{"formula": "Ta2 Ti4 W3", "sg": "P-3m1, #164", "xc": "HISS", "remark": "doubtful", "density of electronic states g(E) within roughly 0.2 eV on either side of the Fermi level [states/eV per atom]": 1.093}
{"formula": "Mg1 N1 S1 Sc1", "sg": "P4/mmm, #123", "xc": "DFT-PBEsol", "cell volume per atom [Å³ per atom]": 14.1}